Computed values

formula; space group; method; r2SCAN+U energy of the lowest unoccupied 4f state [eV]; highest filled 4f level in r2SCAN+U [eV]
orthorhombic EuBrF; Pnma, #62; r²SCAN+U, with Eu²⁺ and U = 5 eV; 12.7; 2.1
hexagonal EuF2; P-62m, #189; r²SCAN+U, with Eu²⁺ and U = 5 eV; 15.2; 4.8
EuY2O4; Fd-3m; r²SCAN+U, with Eu²⁺ and U = 5 eV; 12.9; 2.3
monoclinic SrEuC2O6; Pm, #6; r²SCAN+U, with Eu²⁺ and U = 5 eV; 12.8; 2.0
orthorhombic GaEuCl3; Cmcm, #63; r²SCAN+U, with Eu²⁺ and U = 5 eV; 11.0; 0.5
trigonal Eu2SeF2; P-3m1, #164; r²SCAN+U, with Eu²⁺ and U = 5 eV; 11.3; 0.8
hexagonal EuPF6Cl; P63/mmc, #194; r²SCAN+U, with Eu²⁺ and U = 5 eV; 12.8; 1.9
orthorhombic Eu2LaF7; Imm2, #44; r²SCAN+U, with Eu²⁺ and U = 5 eV; 14.6; 3.9